DFT results

Within DFT-r2SCAN, intermetallic Mn6Co5Ru (space group #71) is found to have a relative change in magnetic moment per unit volumetric strain, (dM/M)/(dV/V) of 0.53 and a bulk modulus of 200 GPa.